AcCu3Zn2 [P6/mmm, hexagonal] was studied in r2SCAN meta-GGA, where its ρ_calc equals 8.75 g/cm^3, its energy above the convex hull of competing phases equals 54 meV atom⁻¹, its E_coh equals 3.19 eV/atom and its total density of states (TDOS) at E_F equals 0.49 per eV per atom.
Within r2SCAN meta-GGA, N2OZr2 [Iba2, orthorhombic] is found to have a net magnetic moment μ of 0.0 μB per atom.